Formula	Case	Method	Maximum distance from O to its first-shell neighbors [angstrom]	Strain perpendicular to the (001) plane [%]
perovskite YScO3	+1.5% (001) biaxial strain	PBE	2.538	-1.166